First-principles data

* Hf5Sn7O24 (P2): G0W0 from r2SCAN, before the exciton theoretical G0W0 band gap without excitonic effects 4.63 eV